Computed values

amorphous Si3N4 with 4.3 NH2 and 4.3 NH per nm², reaction CF3COOH → O2CCF3* + H* (opening one of the surface's Si-N bonds), 1.16 nm² cell, gas at 10 Pa; transition-state theory on optB88-vdW//r²SCAN+rVV10 (remark: r2SCAN+rVV10 missed its lab check on sticking probabilities; its edge-sharing tetrahedra may be unusually reactive; one patch of a glass that a learned potential made; the slab has a lower form; with estimated vibrations); Arrhenius parameter Ea for the rate constant from the adsorbed state at 250 °C: 0.08 eV; log k (base 10, k in s⁻¹) for the surface reaction from the adsorbed state at 250 °C: 11.8; log10(k_rev/s⁻¹) at 250 °C: 7.1; log10 of the forward rate per site in s⁻¹ at 250 °C, ignoring the reverse reaction: 4.3
methylated amorphous SiO2 (a model of SiOCH), with 2.8 Si-CH3 and 1.4 OH per nm², carrying the product of O-H* + Ru(EtCp)2 → O-Ru(EtCp)* + EtCpH, reaction Ru(EtCp)* + H2 → RuH(EtCp)* + H* (with that H on an atom that held the fragment), 10 Pa gas pressure, 1.45 nm² cell; transition-state theory on r²SCAN+rVV10 (remark: not checked against measurements; one patch of a glass that a learned potential made; the precursor's own reaction is doubtful; the slab may have a lower form); Arrhenius parameter Ea for the rate constant from the adsorbed state at 250 °C: 0.93 eV; log10 of the prefactor of the reaction from the adsorbed state in s⁻¹ at 250 °C: 13.2; log k (base 10, k in s⁻¹) for the surface reaction from the adsorbed state at 250 °C: 4.2; log10 of the forward rate per site in s⁻¹ at 250 °C, ignoring the reverse reaction: -1.9